DFT results

interstitial O near the SiO2/Si(111) interface, 6.2 Å from interface 1 in a-SiO2, bonded to 2 Si for q = 0 and to 2 Si for q = -2 by TASK (remark: one site in one model; shallow levels aren't counted; includes a wider rearrangement of the stack; its depth differs with its charge) => stable charge state throughout the Si band gap -2 e
SiCl2SiCl3 adsorbed on Ti5Si3(0001) exposing both Si and Ti atoms by r²SCAN+rVV10//rev-vdW-DF2 (remark: the same calculation in rev-vdW-DF2 missed its lab check; run without spin, with rev-vdW-DF2's change with spin added; the program warned about an electronic state; some starts fell apart, so it may be short-lived) => formation energy relative to HCl(g), SiH4(g) and H2(g) -6.96 eV
reactant complex of the gas-phase protolysis Nb(N(CH3)2)5 + CH3CH(CH3)OH → Nb(CH3CH(CH3)O)(N(CH3)2)4 + HN(CH3)2, singlet spin state by ωB97X-D3(BJ) => molar entropy at 298 K and 1 bar referenced to the isolated reactants -189.9 J/(mol K), Hirshfeld fragment charge (first reactant) -0.16 e
the gas-phase protolysis ScCp2Cl + HCOOH → Sc(HCOO)Cp2 + HCl by transition-state theory with Eckart tunneling on ωB97M-V//ωB97X-D3(BJ) (remark: this method missed its lab check on rates; overstated, as the saddle lies below the reactants) => log10 of the high-pressure-limit rate constant (cm³ molecule⁻¹ s⁻¹) at 100 °C -12.2, log10 of the high-pressure-limit rate constant (cm³ molecule⁻¹ s⁻¹) at 200 °C -12.9, log10 of the high-pressure-limit rate constant (cm³ molecule⁻¹ s⁻¹) at 300 °C -13.3, log10 of the high-pressure-limit rate constant (cm³ molecule⁻¹ s⁻¹) at 400 °C -13.6
amorphous Ga2O3, Ga atom (bonded to 5 O at 1.87 to 2.05 Å) (the lower in coupling of 2 such), defect-free, quenched sample 8 by HSE06 on r²SCAN geometries (remark: such values missed their lab check; a learned potential made the glass) => quadrupole interaction constant C_Q of the ⁷¹Ga nucleus 9.6 MHz
a-GaZnO (Ga:Zn = 1:2), O atom (bonded to 2 Ga and 1 Zn; to 1 Ga and 2 Zn without the defect; 2.75 Å from the defect) at an O vacancy holding one H (charge +1; as H on metal; the missing O was bonded to 2 Ga and 1 Zn; nearest metals Zn at 1.9 Å, Ga at 2.0 Å, Ga at 2.4 Å, Zn at 3.2 Å and Ga at 3.3 Å) by LAK on r²SCAN geometries (remark: such values missed their lab check; a learned potential made the glass) => oxygen-17 quadrupolar coupling C_Q -3.17 MHz
Si-Si bond cleavage in SiH(SiH3)2-SiH3 (a cluster model of silicon) by HF in aqueous solution, no explicit water beyond the model, etchant concentration 1 mol·L⁻¹, direct mechanism, no adduct formed by ωB97M-V/SMD//B3LYP-D4 (remark: this method missed its lab check) => gas-phase electronic contribution to the activation free energy at 25 °C 178.2 kJ mol⁻¹, implicit solvation contribution to the free energy barrier at 25 °C -17.9 kJ mol⁻¹, contribution of the zero-point energy change to the free energy of activation at 25 °C -2.7 kJ mol⁻¹, ΔH_therm contribution to ΔG‡(25 °C) -1.8 kJ mol⁻¹, entropy correction (-TΔS) to the Gibbs activation energy at 25 °C 31.8 kJ mol⁻¹
aqueous H2O2 with F⁻ oxidizing the Ge-Ge bond of the germanium model cluster Ge(GeH3)2(OH)-GeH3, 3 additional explicit water molecules, 1 M preassociated etchant, stepwise oxidation by ωB97M-V/SMD//B3LYP-D4 (remark: this method missed its lab check; ωB97M-V's barriers for Ge and SiGe are far above those from measured etch rates) => Gibbs free energy barrier at 25 °C (largest rise from the reactants or any preceding minimum) 129.1 kJ mol⁻¹, log10 of the per-bond transition state theory rate in s⁻¹ at 25 °C with 1 M preformed etchant complex -9.8
monoclinic HfO2 in P21/c, C on O's site next to Ca on Hf's site, charge +2, on the O site with 3 Hf at 2.04 to 2.14 Å by r²SCAN (remark: such values missed their lab check, which had only other elements) => initial-state Hf 4f BE shift vs. pristine bulk (one atom, 2.7 Å from defect center) 0.70 eV, initial-state Hf 4f BE shift vs. pristine bulk (one atom, 2.9 Å from defect center) 0.43 eV, initial-state Hf 4f BE shift vs. pristine bulk (one atom, 3.8 Å from defect center) 0.65 eV, initial-state Hf 4f BE shift vs. pristine bulk (one atom, 3.9 Å from defect center) 0.65 eV
cubic GaP, complex of P-site N and a missing Ga atom, charge -1, spin 1, about C3v symmetry, nucleus: Ga with 4 P at 2.34 to 2.37 Å, 2.34 Å from the atom with the most spin, mean of 3 alike by HSE => ∫(ρ↑ − ρ↓) dV over the atom's Voronoi cell 0.006 electrons, integrated s spin density inside the atomic PAW sphere -0.003 electrons, site-projected net spin of p character (PAW sphere) -0.002 electrons, d contribution to the site's PAW-sphere spin magnetisation 0.007 electrons
bilayer of α-In2Se3-type In2Te3 (fourfold side down) in AbBcA CbBaC stacking, sites labeled bottom to top, uppercase for anions and lowercase for cations by LDA (remark: not checked against measurements; rough, as the gap is nearly or fully closed; a layer's own planes slip at some shifts, so it may keep its form only by symmetry) => calculated Eg 0.0 eV
a-InZnO (In:Zn = 1:5), O atom (neighbours Zn at 1.90 Å (which has 4 O), Zn at 1.93 Å (4 O), Zn at 1.95 Å (4 O), Zn at 1.97 Å (4 O)), sample 5, generated by quenching, no defect introduced, smeared by 1 eV, energy axis anchored to the peak position measured for ZnO by LAK with a full core hole on r²SCAN geometries (remark: such values missed their lab check; a learned potential made the glass) => O K-edge absorption onset at a cross section of 0.25 Mb 532.27 eV, E_centroid (O K-edge XAS, 528–548 eV) 539.15 eV, energy of the 1st of 3 peaks in the oxygen K-edge X-ray absorption spectrum 537.1 eV, absorption peak position E_peak at the O K edge (peak 2 of 3) 543.8 eV, energy position of peak 3 of 3 in the O K-edge absorption spectrum 546.9 eV
H-terminated In0.5Ga0.5P(001)-(2×2), reaction Ga(C2H5)3(g) + H* → Ga(C2H5)2* + C2H6(g) (exchange with a surface group; the molecule's C atom bonds to the surface group's H atom, and the rest of the molecule stays on the surface) at a surface P atom, a single H on every dimer, surface cell of 1.28 nm² by HSE06-D3(BJ)//r²SCAN+rVV10 (remark: not checked against measurements; one random arrangement of the alloy) => activation energy from the adsorbed state 0.99 eV, apparent barrier referenced to separated reactants -0.51 eV, reverse barrier height with respect to the products in their adsorbed state 1.27 eV, ΔE‡_overall, largest rise from any state to a subsequent one, desorption step included 0.99 eV
short-circuited TiN(111)/Al0.67Sc0.33N(0001)/TiN(111) capacitor with a wurtzite film and Ti-terminated electrodes, 8 cation planes thick, ordered alloy with zigzag chains of the rarer cation, rock-salt TiN strained to fit the film, abrupt single-domain model, with Hf in place of all the outermost cations at its top interface, polarized toward the top interface, at the interface that the polarization points away from by r²SCAN+rVV10 (remark: not checked against measurements; the electrode is strained by up to 5.6%) => number of contacts per unit area between film Sc and electrode Ti atoms 14.5 per nm², min. contact length (film Sc to electrode Ti) 2.68 Å, average length of interfacial contacts between Sc atoms of the film and Ti atoms of the electrode 3.18 Å
Nb2N in P-31m, trigonal, N-site Au, lowest-energy inequivalent site by r²SCAN => Au Bader charge -1.67 e, Au magnetic moment 0 Bohr magnetons, Ω_rel 23.3 Å3, shortest gold-niobium distance 2.53 Å, shortest gold-nitrogen distance 3.16 Å
amorphous SiO2 with 4.1 OH per nm², reaction O-H* + O-Y(MeCp)2* → (O)2Y(MeCp)* + MeCpH (later ligand exchange; following O-H* + Y(MeCp)3 → O-Y(MeCp)2* + MeCpH; the grafted Y is bonded to one O and one OH of the surface), 1.45 nm² cell by HSE06-D3(BJ)//r²SCAN+rVV10 (remark: not checked against measurements; one patch of a glass that a learned potential made) => energy of the separated products relative to the initial state 1.96 eV, reaction energy to the separated products, at the best site found 1.42 eV, energy of reaction to the adsorbed products, without desorption 0.12 eV, ΔE for desorption of the volatile product 1.84 eV
the aqueous cleavage of the Si-Si bond of SiF3-SiH3 (a cluster model of silicon) by HF with H3O⁺, 3 further explicit waters, etchant at 1 mol/L, its parts already together, associative path by PBE0-D3(BJ)/SMD//B3LYP-D4 (remark: this method missed its lab check) => Gibbs energy change ΔG for forming the prereaction complex from the separated reactants at 25 °C 32.7 kJ mol⁻¹, Gibbs energy of activation for TS1 measured from the separated reactants (Si-F formation and H transfer, 25 °C) 41.5 kJ mol⁻¹, Gibbs free energy of the intermediate (adduct) relative to the separated reactants at 25 °C 42.6 kJ mol⁻¹, G_rel(TS2) for Si-Si scission and H transfer (T = 25 °C, isolated reactants = 0) 142.3 kJ mol⁻¹, ΔG(separated reactants → product complex) at 25 °C -59.0 kJ mol⁻¹
a-InZnO (In:Zn = 1:2), In atom (bonded to 6 O; 3.64 Å from the defect) at an O vacancy (charge +2; the missing O was bonded to 2 In and 2 Zn; nearest metals Zn at 1.9 Å, In at 1.9 Å, Zn at 2.0 Å, In at 2.5 Å and Zn at 3.0 Å) by HSE06 on r²SCAN geometries (remark: such values missed their lab check, which had only other elements; a learned potential made the glass) => ¹¹⁵In NQCC (C_Q) 179 MHz
Ni(cyclo[C(CHCH3)CHCHCHCH]) adsorbed on Ni-terminated δ-Ni2Si(100) (axes b < a < c) precovered with 15.3 Si per nm², surface cell area 1.05 nm² by r²SCAN+rVV10//rev-vdW-DF2 (remark: the same calculation in rev-vdW-DF2 missed its lab check on clean surfaces) => formation energy w.r.t. Ni(s) + CH4(g) + H2(g) 6.75 eV
β-ZrF4(100) with one extra ZrF4 unit, ligand transfer F* + BCl3 → Cl* + BFCl2, which hands Cl to the added Zr atom (originally bonded to 6 F), 1.54 nm² surface cell by transition-state theory on HSE06-D3(BJ)//r²SCAN+rVV10 (remark: r2SCAN+rVV10 missed its lab check on barriers) => lg(r/s⁻¹) per free surface site at 150 °C, starting from the gas at a pressure of 1 Torr 3.4, lg(r/s⁻¹) per free surface site at 250 °C, starting from the gas at a pressure of 1 Torr 3.0, lg(r/s⁻¹) per free surface site at 350 °C, starting from the gas at a pressure of 1 Torr 2.7
RuCl4 adsorbed on the Ru/Si-terminated (110) facet of RuSi with CsCl-type structure at an H precoverage of 12.3 per nm², surface cell area 0.97 nm² by RPBE//rev-vdW-DF2 (remark: the same calculation in rev-vdW-DF2 missed its lab check on clean surfaces; the surface itself rearranges; the layer rearranges into a higher form than its reference, and a lower one may exist) => adsorption energy E_ads (negative = bound) 0.12 eV, shift in adsorption energy vs. the clean surface (positive if weaker) 2.46 eV
reaction of H3PO4 with Sc(OH)F(H2O)–NHSc(OH)2(H2O) (model compound for ScN) that cleaves the Sc–N linkage in aqueous solution, 3 additional explicit waters, etchant concentration 1 mol L⁻¹, via initial coordination of the entering ligand to the metal, not the lowest route located by ωB97M-V/C-PCM//B3LYP-D4 (remark: this method missed its lab check; the metal has fewer neighbors than in many solids, so may react far more easily than its film; the metal may hold too few waters; ωB97M-V's barriers on metals are below measured ones; forms with a further bridge, which can be much lower, were left out) => Gibbs free energy barrier at 25 °C (largest rise from the reactants or any preceding minimum) 72.1 kJ mol⁻¹
WC in P-6m2, hexagonal, Br in an interstitial position, kick-out configuration with Br on the C site, in equilibrium with 1 bar HBr and 1 bar H2, provided no compound precipitates by PBEsol on rescaled r²SCAN geometries (remark: not checked against measurements; the small cell strains the interstitial, raising its energy) => base-10 logarithm of the solid solubility of bromine at 100 °C in atoms per matrix atom -152.1, base-10 logarithm of the solid solubility of bromine at 400 °C in atoms per matrix atom -86.7, base-10 logarithm of the solid solubility of bromine at 800 °C in atoms per matrix atom -56.3
Ru(dmbd)(CO)2 adsorbed on Al/Ru-terminated RuAl(110), dmbd: 2,3-dimethylbutadiene by rev-vdW-DF2 => sum of net atomic Bader charges over the adsorbate -1.63 e, adsorption-induced work function shift Δφ for a surface area of 1.77 nm² per adsorbate -0.48 eV, maximum harmonic vibrational wavenumber of the adsorbate 3117 1/cm